Computed values

Crystal	Symmetry	Method	Remark	Highest zone-center phonon frequency [cm⁻¹]
TiV4Pt5	P4/mmm, no. 123	PBEsol	without LO-TO splitting	310